{"compound": "MoP", "space_group": "P-6m2, hexagonal", "system": "bound B–vacancy pair, with the vacancy on the P site,, B next to 6 Mo", "method": "r2SCAN", "remark": "rough, from a coarse k-mesh", "relaxation volume [Å^3]": -6.1}
{"compound": "Bi3SbTe6", "space_group": "R-3m", "system": "interstitial P, an ordered alloy, in the growth that favours it most, with chemical potentials relative to the elements of 0 eV for P", "method": "r2SCAN+rVV10 with HSE06 band edges", "remark": "a lower state may be missing; the defect may not keep this charge in a larger cell; not checked against measurements", "defect formation energy at the valence band maximum (q = +4) [eV]": 1.40}
{"compound": "zinc blende ZnS", "space_group": "F-43m, cubic", "system": "point defect Nb_{Zn}", "method": "HSE06", "remark": "less sure for a partly filled d or f shell; the host's gap may be too narrow", "(2+/+) level relative to the valence band maximum [eV]": 0.74, "(2+/+) level's depth below the conduction band minimum [eV]": 2.64, "(+/0) level relative to the valence band maximum [eV]": 2.71, "donor ionization energy (+/0) [eV]": 0.67}
{"compound": "gaseous GeMe2Br", "system": "name: bromodimethylgermanium", "method": "binary-encounter-Bethe (BEB) theory on G0W0 levels//ωB97X-D3(BJ)", "remark": "this method missed its lab check", "maximum total electron ionization cross section σ_max [Å²]": 14.8}